DFT results

Cs2Pd3Se4 (space group Fmmm, #69) was studied in DFT (r2SCAN), where its computed band gap Eg equals 1.23 eV.

Within DFT (r2SCAN), ordered AlP0.5As0.25Sb0.25 (space group P3m1, #156) (lattice fixed to that of Ga4P2AsSb) is found to have a ⟨dNN⟩ of 2.418 angstrom and an average nearest-neighbor distance at the 4-coordinate Al site of 2.463 angstrom.

Experimentally, AlN (P63mc) has a = 3.111, c = 4.978 Å (wurtzite, 298 K) and a density of 3.24 g/cm³. wurtzite AlN was studied in DFT (r2SCAN), where its unit-cell parameter a equals 3.107 angstrom, its unit-cell edge length c equals 4.979 angstrom, its density equals 3.271 g/cm^3, its ⟨dNN⟩ equals 1.888 angstrom, its shortest Al nearest-neighbour distance equals 1.888 angstrom and its distance from aluminum to the furthest atom in its first coordination sphere equals 1.900 angstrom.

Ba2TlTaO6 (space group Fm-3m) was studied in MACE-MPA-0+D3(BJ) (machine-learned potential), where its atomic volume equals 15.3 Å3/atom.

MnFeIn2 (space group Fm-3m, #225) was studied in DFT (PBEsol), where its formation energy from the elements equals 0.29 eV atom⁻¹.

Within DFT-LDA, PbSi4C3Ge2 (space group Cm) is found to have a D(E) averaged from about 0.2 eV below to about 0.2 eV above EF of 0.108 states/eV per atom.

Within DFT (PBEsol), ordered Sn0.5Ge1.5SiN4 (space group R3m, #160) is found to have a computed direct band gap of 2.027 eV.

Within DD-r²SCANH, Zn6Se5S (space group P31m) is found to have a computed band gap Eg of 3.04 eV.

Within DFT (r2SCAN), CdPbF6 (space group R-3, #148) (remark: without LO-TO splitting) is found to have a top zone-centre optical mode of 541 cm-1.

SiAsH (space group P3m1) was studied in r²SCAN+D3(BJ), where its density equals 3.016 g/cm^3, its ⟨dNN⟩ equals 1.775 angstrom, its unit-cell parameter a equals 3.653 angstrom, its unit-cell edge length c equals 4.955 angstrom and its average nearest-neighbor distance at the 3-coordinate As site equals 2.359 angstrom.

Within PET-OMat-S (machine-learned potential), Ta5V (space group P4/mmm, #123) (remark: without LO-TO splitting) is found to have a top zone-centre optical mode of 191 cm-1.

AgCd2GaSe4 (space group I-42m, #121) was studied in PET-OMAD-S (machine-learned potential), where its bulk modulus B equals 53 GPa.